First-principles data

r2SCAN+rVV10 run on AgCsPSe₃ (P2₁/c, #14), at T = 300 K finished: median free path (heat carriers) = 6.9 nm, median speed (heat carriers) = 1.1 km/s, median lifetime (heat carriers) = 5.5 ps